DFT results

When interstitial boron near the interface between amorphous Al₂O₃ and the underlying amorphous InGaZn₄O₇ (1.2 Å into the amorphous InGaZn4O7 from interface 1, bonded to 3 O at charge +3, bonded to 3 O at charge +1) is calculated with TASK (remark: one site in one model; shallow levels aren't counted; its depth differs with its charge), the stable charge state across the a-InGaZn₄O₇ band gap is 3 e.